Within r²SCAN+rVV10, hexagonal Cs1 Nb14 P7 S14 (P-6, no. 174) is found to have a net magnetization of 0.00 Bohr magnetons per atom.
orthorhombic Cs1 O6 W2 (Cmmm, no. 65) was studied in r²SCAN, where its elastic shear modulus equals 57 GPa and its modulus of elasticity equals 143 GPa.
rhombohedral Lu2 Se3 (R-3c, no. 167) was studied in r²SCANh, where its formation energy from the elements equals -2.12 eV per atom.
Within r²SCAN, tetragonal Mo1 O3 (I-42d, no. 122) is found to have a formation energy from the elements of -2.04 eV per atom. Experiment gives Mo1 O3 (orthorhombic, Pnma) a formation enthalpy of -745 kJ/mol (298 K).
tetragonal Ir1 Rb8 Si45 (P-4m2, no. 115) was studied in r²SCAN, where its elastic shear modulus equals 56 GPa and its modulus of elasticity equals 136 GPa.
triclinic Fe2 Ni11 O14 (P-1, no. 2) was studied in HSE06, where its computed smallest direct gap equals 3.31 eV, its crystallographic density D_x equals 6.41 g/cm^3 and its E_hull (compound itself excluded from the hull) equals 35 meV per atom.
Within the study of doping limits (r²SCAN, against HSE06's band edges), tetragonal Cu1 O1 Te1 Y1 (P4/nmm, no. 129) is found to have an E_pin(p-type) − E_VBM of -0.47 eV and an E_C − E_F at the n-type doping limit of 1.81 eV.
Within r²SCAN+rVV10, tetragonal Cd2 Si1 Te4 (I-4, no. 82) is found to have a volume of 32.4 Å³/atom.
Within r²SCAN, hexagonal Au2 C3 V4 (P-6m2, no. 187) is found to have a volume of 11.4 Å³/atom.
Within r²SCAN+rVV10, K4MgI6 (R-3c) is found to have a formation energy from the elements of -1.55 eV per atom.
Within a search for surface states (r²SCAN+rVV10), tetragonal Ag1 Cu1 Mg1 Si1 Te4 (I-4, no. 82) (face: (1 0 2)) is found to have a computed energy range of the band gap covered by surface states of 0.52 eV, a computed in-gap extent of occupied surface states above the bulk VBM of 0.17 eV and a computed energy depth to which empty surface states extend into the bandgap of 0.35 eV.
trigonal O9 Ta2 Zn4 (P-3c1, no. 165) was studied in r²SCAN, where its r2SCAN-calculated ε_inf equals 4.48.
Within r²SCAN, the (11-23) rhombohedral Al4 Cu1 Mn6 Ni5 surface (R3m, no. 160) is found to have a surface formation energy of 1.87 J m⁻².
monoclinic H1 Li2 O4 V1 (P21, no. 4) was studied in HSE06, where its computed VBM–CBM gap equals 4.67 eV.
Within HSE06, trigonal O1 Sc2 Sn1 (P3121, no. 152) is found to have a computed VBM–CBM gap of 0.00 eV.
Ni16CoSi7O32 (Cm) was studied in r²SCAN+U, where its maximum atomic magnetic moment μ_max equals 1.81 μB, its net magnetization equals 0.00 T and its lowest energy among non-FM spin configurations, referenced to FM equals -12 meV per magnetic atom.
Within r²SCAN, rhombohedral C4 Ti1 V1 W2 (R-3m, no. 166) is found to have a crystallographic density D_x of 10.64 g/cm^3, an E_hull (compound itself excluded from the hull) of 78 meV per atom, an atomization energy per atom of 7.39 eV per atom and a Fermi-level density of states of 0.14 per eV per atom.
orthorhombic Ga1 In1 Te2 (Pbca, no. 61) was studied in r²SCAN, where its net magnetization equals 0.00 Bohr magnetons per atom.
the (201) monoclinic Ge1 Si1 surface (P21, no. 4) was studied in r²SCAN, where its surface formation energy equals 1.34 J m⁻².
Within the study of a defect (r²SCAN, against HSE06's band edges), H in an interstitial position in monoclinic Cu3 P1 S2 Se2 (Pc, no. 7) is found to have a defect formation energy E_f (E_F at midgap, most favorable chemical potentials) of 1.76 eV.
the (0001) trigonal Ba1 Ir3 Rh3 Tb2 surface (P-3m1, no. 164) (same orientation, cut at a different position) was studied in r²SCAN, where its surface formation energy equals 0.81 J m⁻².
tetragonal Ag1 B1 Cu1 Ga1 S4 (I-4, no. 82) was studied in r²SCAN+rVV10, where its elastic shear modulus equals 36 GPa and its modulus of elasticity equals 96 GPa.
monoclinic Mg1 O8 Si2 Sr3 (C2/c, no. 15) was studied in r²SCAN, where its crystallographic density D_x equals 4.37 g/cm^3, its E_hull (compound itself excluded from the hull) equals -7 meV per atom and its atomization energy per atom equals 6.06 eV per atom.
Within r²SCAN+rVV10, tetragonal Be1 Cd3 Te4 (I-42m, no. 121) is found to have a net magnetization of 0.00 Bohr magnetons per atom.